ZnPaMo2O8 (space group No. 82) was studied in r2SCAN+U, where its Mo–O nearest-neighbor distance equals 1.89 Å, its Pa–O nearest-neighbor distance equals 2.18 Å and its Zn–O nearest-neighbor distance equals 2.21 Å. Within r²SCAN, YCo2Zn10 (space group Fmmm) is found to have a shortest Co–Co bond length of 2.45 Å, a shortest Zn–Zn bond length of 2.45 Å, a Co–Zn nearest-neighbor distance of 2.48 Å and an Y–Zn nearest-neighbor distance of 3.07 Å.